r2SCAN+SOC run on Ba4In6O13 (space group Iba2) (remark: The undoped crystal's own electrons and holes change the coefficient by 10 μV/K or more up to 10¹⁸ per cm³ at 900 K, and the second set's often at heavier doping and lower temperature too. Those values hang on the gap, and on giving electrons and holes the same relaxation time. r2SCAN usually makes a gap too narrow. HSE06 gives these bands a gap of 1.65 eV) finished: ni at 600 K = 6.4e+15 cm^-3, ni at 900 K = 1.9e+17 cm^-3
r2SCAN+SOC run on GeO (space group Pmn2₁) finished: ni at 600 K = 4.1e+14 cm^-3, ni at 900 K = 4.5e+16 cm^-3